DFT results

1. PdAl<sub>2</sub>Se<sub>3</sub> (Cc): DFT-r2SCAN magnetic moment 0.00 μB per atom